DFT results

At the r²SCAN level, a neutral Pb vacancy in PbPdO2 (Imma) (32-atom cell) shows a N(E) within ~0.4 eV of E_F of 0.339 states/eV per atom.